TiNbAl2 in P4/mmm, spin-orbit: if heavy / linear response in r²SCAN / electron-phonon coupling strength from r²SCAN with any correction for spin-orbit interaction 0.50